Calculated properties

Q: What does PBEsol give for ferroelectric orthorhombic HfO2 (biaxially strained by +0.8% in the (010) plane)?
A: The harmonic mean of the directional hole effective masses is 2.018 m_0, the ΔE vs. the undeformed cell is 1.646 meV atom⁻¹ and the mean biaxial stress (tension positive) is 3.292 GPa.

Task: estimate the PBE result for wurtzite ZnSe (under biaxial strain of +1.5% in the (0001) plane, other dimensions fixed).
Answer: harmonic mean of the directional hole effective masses 0.237 m_0, ΔE vs. the undeformed cell 5.046 meV atom⁻¹ and mean biaxial stress (tension positive) 1.966 GPa
When unstrained ZnSe (F-43m) is measured, the hole mass is 0.6 m_e (density-of-states).

Task: estimate the PBE result for a two-dimensional crystal of WMoSe3Te (uniaxial strain of +1.5% in the sheet plane, transverse to the shortest primitive vector, no Poisson relaxation).
Answer: harmonic mean of the directional hole effective masses 0.551 m_0, ΔE vs. the undeformed cell 2.178 meV atom⁻¹ and uniaxial stress (tension positive) 1.508 N/m

Q: What does PBEsol give for SrPbSnTiO6 (I-4)?
A: The harmonic mean of the directional hole effective masses is 1.299 m_0.